Calculated properties

Task: estimate the WC result for TiRuSi (Pnma).
Answer: formation energy from the elements -0.84 eV/atom

Task: estimate the MACE-MPA-0 (machine-learned potential) result for dicalcium stannide (P6₃/mmc).
Answer: formation energy from the elements -0.65 eV/atom